Ru (-1% axial strain in the [1-100] direction) was studied in DFT (r2SCAN), where its lattice parameter a equals 2.683 angstrom, its unit cell dimension c equals 4.278 angstrom, its theoretical density equals 12.51 g/cc, its mean distance to the closest neighbouring atom equals 2.641 angstrom, its smallest first-neighbour distance of ruthenium equals 2.641 angstrom and its longest Ru–X distance (X = first-shell neighbor) equals 2.708 angstrom. As measured, unstrained Ru (hcp, P63/mmc) has a density of 12.2 g/cm³ (293 K). As measured, unstrained Ru (hexagonal, P63/mmc) has a = 2.706, c = 4.281 Å.
GaB4P5 in R3m was studied in DFT-PBEsol, where its Debye temperature (elastic) equals 713.7 K.
intermetallic ZrRuIrAl in F-43m was studied in DFT-PBEsol, where its incompressibility equals 224 GPa.
Within SOGGA11-X, calcium selenide (CaSe2) in C2/c is found to have a volume per atom of 26.7 A^3/atom.
intermetallic ZrGa7 in Fm-3m was studied in HSEsol (remark: without LO-TO splitting), where its highest optical phonon frequency at Γ equals 222 1/cm.
Mg2Zn4Se5Te in P3m1 was studied in vdW-DF, where its volume per atom equals 26.9 A^3/atom.
Mg2Bi2S4IBr in Cm was studied in MS-B86bl (remark: doubtful), where its reciprocal of the direction-averaged inverse hole effective mass equals 1.022 m0.
magnesium zinc selenide (Mg4ZnSe5) in R3m was studied in PET-OMat-S (machine-learned potential), where its formation energy equals -1.14 eV per atom.